DFT results

## ferroelectric Pca2_1 ZrO₂(001) film sandwiched between Ti-terminated TiN(111) electrodes under short-circuit conditions, 8 cation planes thick, rock-salt TiN strained to fit the film, abrupt single-domain model, polarization counted from cubic fluorite, with 1/2 O removed and 1/2 N added for each outermost cation at its top interface, polarized away from the top interface
LDA on r²SCAN+rVV10 geometries results
remark: not checked against measurements; a band edge is near the Fermi level in r2SCAN+rVV10, so carriers may spill into the film
out-of-plane electric field in the film (negative when opposite to the polarization): -3.2 MV/cm

## short-circuited Mo(110)/HfO₂(001)/Mo(110) capacitor with a polar Pca2_1 film, 8 cation planes thick, bcc Mo strained to fit the film, abrupt single-domain model, polarization counted from cubic fluorite, with 1/2 N added for each outermost cation at its top interface, polarized toward the top interface
RPBE on r²SCAN+rVV10 geometries results
remark: not checked against measurements
out-of-plane electric field in the film (negative when opposite to the polarization): -0.2 MV/cm

## short-circuited RuAl(110)/Hf₀.₅Zr₀.₅O₂(001)/RuAl(110) capacitor with a ferroelectric Pca2_1 film, 8 cation planes thick, ordered alloy, CsCl-type RuAl strained to fit the film, abrupt single-domain model, polarization counted from cubic fluorite, with 1 O removed for each outermost cation at its top interface, polarized away from the top interface
TASK on r²SCAN+rVV10 geometries results
remark: not checked against measurements
out-of-plane electric field in the film (negative when opposite to the polarization): 1.6 MV/cm

## (100)-oriented tetragonal HfO₂ film (P42/nmc) sandwiched between short-circuited nitrogen-terminated TiN(111) electrodes, d = 8 cation planes, strain-clamped to the polar phase, pseudocubic (pc) setting, in-plane 4-fold axis along the polar phase's long axis, rock-salt TiN coherently strained to it, sharp single-domain model
LDA on r²SCAN+rVV10 geometries results
remark: not checked against measurements; an electrode reconstructed
OOP electric field magnitude in the film: 0.3 MV/cm

## short-circuited Ta(110)/ZrO₂(001)/Ta(110) capacitor with a polar Pca2_1 film, 8 cation layers thick, bcc Ta strained to match the film, single domain with abrupt interfaces, polarization relative to cubic fluorite
PBEsol on r²SCAN+rVV10 geometries results
remark: not checked against measurements
out-of-plane electric field in the film (negative when opposite to the polarization): 2.4 MV/cm

## ferroelectric Pca2_1 Hf₀.₅Zr₀.₅O₂(001) film sandwiched between Ti-terminated TiN(111) electrodes under short-circuit conditions, monodomain ordered-alloy film 8 cation layers thick, rock-salt TiN strained into registry with it, atomically sharp interfaces, cubic fluorite taken as zero polarization, O added to the top interface at 1/2 per outermost cation, P_up state (toward the top electrode)
LDA on r²SCAN+rVV10 geometries results
remark: not checked against measurements
out-of-plane electric field in the film (negative when opposite to the polarization): -1.5 MV/cm

## short-circuited Mo(110)/ZrO₂(001)/Mo(110) capacitor with a polar Pca2_1 film, 8 cation layers thick, bcc Mo strained to match the film, single domain with abrupt interfaces, polarization relative to cubic fluorite
LDA on r²SCAN+rVV10 geometries results
remark: not checked against measurements
out-of-plane electric field in the film (negative when opposite to the polarization): -0.2 MV/cm

## Ta(111)/w-Al₀.₈₆Sc₀.₁₄N(0001)/Ta(111) capacitor in short circuit, abrupt-interface single-domain slab with 8 cation planes, minority cations forming ordered zigzag chains, film lattice imposed in plane on bcc Ta
PBEsol on r²SCAN+rVV10 geometries results
remark: not checked against measurements; an electrode reconstructed
out-of-plane electric field in the film (negative when opposite to the polarization): -0.5 MV/cm